* magnesium zinc oxide MgZn<sub>5</sub>O<sub>6</sub> in P31m, biaxial ε<sub>∥</sub> = -1%, (10-10) plane: PBE0@PBE calculated band gap 3.62 eV
* rubidium potassium chloride RbKCl<sub>2</sub> in P4/mmm: HSE calculated band gap 6.20 eV
* cubic perovskite cesium magnesium fluoride: GGA-PBEsol calculated band gap 6.87 eV
* AlBAs<sub>2</sub> in Cm: HSE calculated band gap 1.21 eV
* B3 aluminum phosphide: HSE calculated band gap 2.31 eV; vs expt.: band gap = 2.45 eV (300 K)
* La<sub>3</sub>Sn intermetallic in Pm-3m: PBE+D3(BJ) calculated band gap 0.00 eV
* PbSiGe<sub>6</sub> in Amm2, uniaxial [010] strain of -1.6%: PBEsol+D3 calculated band gap 0.00 eV
* SnPtS2Te2 in P2/m, +1.5% biaxial strain in the (001) plane: GGA-PBEsol calculated band gap 0.00 eV
* rutile (titanium dioxide): GW (G0W0@PBE) calculated band gap 3.23 eV; vs expt.: band gap = 3.0 eV (rutile, direct)
* wurtzite AlAs in P63mc, -3% biaxial strain in the (0001) plane: GW (G0W0@PBE) calculated band gap 2.10 eV; vs expt.: unstrained AlAs (F-43m): band gap = 2.2 eV (298 K)
* tungsten molybdenum oxide WMoO<sub>6</sub> in P4/mmm: GLLB-SC calculated band gap 1.50 eV
* Hf<sub>5</sub>SiN<sub>8</sub> in I-4, under 8 GPa pressure: HSE06@PBE calculated band gap 2.57 eV
* Pd3AgCuIn in P3m1: DFT-LDA calculated band gap 0.00 eV
* GeSi<sub>3</sub> in P3m1: BLYP calculated band gap 0.58 eV
* BCT-zinc oxide: HSE06@PBE calculated band gap 2.56 eV; vs expt.: ZnO (phase not stated): band gap = 3.4 eV (intrinsic, undoped)
* Al3InAs4 in P-43m, -0.5% uniaxial strain along [110]: HSE06@PBE calculated band gap 1.88 eV
* Na4BaS2Br2 in P4/mmm, on the lattice of Na4BaS2I2: GW (G0W0@PBE) calculated band gap 3.70 eV
* strontium hafnium tin oxide Sr<sub>2</sub>HfSnO<sub>6</sub> in Fm-3m: GGA-PBEsol calculated band gap 4.01 eV
* MoReS2Se2, sheet: GGA-PBEsol calculated band gap 0.00 eV
* SnGeSi<sub>2</sub>O<sub>8</sub> in Imm2, biaxial ε<sub>∥</sub> = -2%, (010) plane: DFT-LDA calculated band gap 3.19 eV
* Pb2Sn4SSe5 in Cm: HSE06@PBE (remark: doubtful: the step to a band edge, which was taken from another method's bands, may not hold here) calculated band gap 0.28 eV
* 211 MAX phase AlNb<sub>2</sub>C, biaxial ε<sub>∥</sub> = -3%, (11-20) plane: GGA-PBE calculated band gap 0.00 eV; vs expt.: unstrained AlNb2C (MAX phase, P63/mmc): band gap = 0 eV (a metal, no gap)
* magnesium lead selenide MgPbSe<sub>2</sub> in R3m: RPBE calculated band gap 1.49 eV
* tantalum bismuth vanadium oxide TaBiV<sub>2</sub>O<sub>10</sub> in Pm: LDA+U (remark: doubtful: the gap is so narrow that the bands may be crossed or inverted) calculated band gap 0.08 eV